With PET-MAD-S 1.6+D3(BJ) (machine-learned potential), we obtain for Cs3AsS3 (R3m) an average volume per atom of 34.2 Å³/atom.
With DFT-r2SCAN, we obtain for Cu₅Co (P4/mmm, No. 123) an average volume per atom of 11.4 Å³/atom.